DFT results

According to r2SCAN, ZrPtZn (Cmcm) has a calculated band gap of 0.00 eV.